Computed values

According to harmonic transition-state theory on optB88-vdW//rev-vdW-DF2, the reaction Al(CH3)* → Al* + CH3* on Al-terminated γ-TiAl(110) (remark: the same calculation in rev-vdW-DF2 missed its lab check on barriers) has a log10(k_f/s⁻¹) at 200 °C of -0.6, a log10(k_f/s⁻¹) at 300 °C of 1.6, a log10(k_f/s⁻¹) at 400 °C of 3.2 and a log10 of the backward rate constant in site⁻¹ s⁻¹ at 300 °C and unit coverages of 10.7.
According to harmonic transition-state theory on rev-vdW-DF2, the surface reaction Al(CH3)I2_ads → AlI2_ads + CH3_ads over Mo(111) (remark: this method missed its lab check on barriers) has a log10(k_f/s⁻¹) at 200 °C of 7.3, a log10(k_f/s⁻¹) at 300 °C of 8.2, a log10(k_f/s⁻¹) at 400 °C of 8.8, a log10 of the backward rate constant in site⁻¹ s⁻¹ at 300 °C and unit coverages of 8.3 and a log₁₀ of the surface reaction probability per collision from the gas phase at 300 °C of 0.0.
At the harmonic transition-state theory on RPBE//rev-vdW-DF2 level, the dissociation of adsorbed CH3CHCH into adsorbed CH2CHCH and H on Cu(111) shows a log10(k_f/s⁻¹) at 200 °C of -1.1, a log10(k_f/s⁻¹) at 300 °C of 1.2, a log10(k_f/s⁻¹) at 400 °C of 2.9 and a log10 of the backward rate constant in site⁻¹ s⁻¹ at 300 °C and unit coverages of 7.8.
According to harmonic transition-state theory on RPBE//rev-vdW-DF2, the reaction CH3CH2CH2* → CH3CHCH2* + H* on Si-terminated TaSi2(10-12) has a log10(k_f/s⁻¹) at 200 °C of 1.2, a log10(k_f/s⁻¹) at 300 °C of 3.2, a log10(k_f/s⁻¹) at 400 °C of 4.6 and a log10 of the backward rate constant in site⁻¹ s⁻¹ at 300 °C and unit coverages of 7.7.
According to harmonic transition-state theory on rev-vdW-DF2, the decomposition of chemisorbed or physisorbed CH3CHCHC to surface-bound CH2CHCHC and H on Al/Ir-terminated IrAl(110) (remark: this method missed its lab check on barriers) has a log10(k_f/s⁻¹) at 200 °C of 8.1, a log10(k_f/s⁻¹) at 300 °C of 9.0, a log10(k_f/s⁻¹) at 400 °C of 9.7 and a log10 of the backward rate constant in site⁻¹ s⁻¹ at 300 °C and unit coverages of 4.8.
According to harmonic transition-state theory on RPBE//rev-vdW-DF2, the reaction BH2* → BH* + H* on Ir(111) has a log10(k_f/s⁻¹) at 200 °C of 13.0, a log10(k_f/s⁻¹) at 300 °C of 13.1, a log10(k_f/s⁻¹) at 400 °C of 13.1 and a log10 of the backward rate constant in site⁻¹ s⁻¹ at 300 °C and unit coverages of 8.4.
According to harmonic transition-state theory on RPBE//rev-vdW-DF2, the reaction W((CH3)3CN)(N(CH3)2)* → W((CH3)3CN)* + N(CH3)2* on Si-terminated tetragonal WSi2(112) has a log10(k_f/s⁻¹) at 200 °C of 10.8, a log10(k_f/s⁻¹) at 300 °C of 11.2, a log10(k_f/s⁻¹) at 400 °C of 11.6 and a log10 of the backward rate constant in site⁻¹ s⁻¹ at 300 °C and unit coverages of 4.9.
According to harmonic transition-state theory on optB88-vdW//rev-vdW-DF2, the SiH2F2* → SiHF2* + H* step on ruthenium/silicon-terminated CsCl-type RuSi(110) (remark: the same calculation in rev-vdW-DF2 missed its lab check on barriers; it probably has a faster way to split) has a log10(k_f/s⁻¹) at 200 °C of 10.2, a log10(k_f/s⁻¹) at 300 °C of 10.8, a log10(k_f/s⁻¹) at 400 °C of 11.2, a log10 of the backward rate constant in site⁻¹ s⁻¹ at 300 °C and unit coverages of 10.1 and a log₁₀ of the surface reaction probability per collision from the gas phase at 300 °C of 0.0.
According to harmonic transition-state theory on RPBE//rev-vdW-DF2, the reaction Al(CH3CH(CH2)CH3)(Cp)* → Al(CH3CH(CH2)CH3)* + (Cp)* on Al-terminated RuAl(100) has a log10(k_f/s⁻¹) at 200 °C of 8.9, a log10(k_f/s⁻¹) at 300 °C of 9.8, a log10(k_f/s⁻¹) at 400 °C of 10.5 and a log10 of the backward rate constant in site⁻¹ s⁻¹ at 300 °C and unit coverages of 8.7.
At the harmonic transition-state theory on rev-vdW-DF2 level, the elementary step SiHCH2CHCH2* → CH2CHCH2* + SiH* on NiSi(111) with mixed Ni/Si termination (remark: this method missed its lab check on barriers; the surface itself rearranges) shows a log10(k_f/s⁻¹) at 200 °C of 4.5, a log10(k_f/s⁻¹) at 300 °C of 6.2 and a log10(k_f/s⁻¹) at 400 °C of 7.4.
At the harmonic transition-state theory on RPBE//rev-vdW-DF2 level, the reaction Ti(N(CH3)2)2NCl* → Ti(N(CH3)2)2Cl* + N* on N/Ti-terminated TiN(100) shows a log10(k_f/s⁻¹) at 200 °C of -17.5, a log10(k_f/s⁻¹) at 300 °C of -12.1, a log10(k_f/s⁻¹) at 400 °C of -8.3 and a log10 of the backward rate constant in site⁻¹ s⁻¹ at 300 °C and unit coverages of 9.7.
According to harmonic transition-state theory on rev-vdW-DF2, the splitting of adsorbed Si3H8 into adsorbed SiH3SiH2SiH2 and one hydrogen adatom on the silicon-terminated (10-11) plane of hexagonal MoSi2 (remark: this method missed its lab check on barriers; the saddle has no imaginary mode on a rigid slab; the saddle is mainly another motion than the bond's breaking) has a log10(k_f/s⁻¹) at 200 °C of 9.0, a log10(k_f/s⁻¹) at 300 °C of 9.5, a log10(k_f/s⁻¹) at 400 °C of 9.9 and a log₁₀ of the surface reaction probability per collision from the gas phase at 300 °C of -2.5.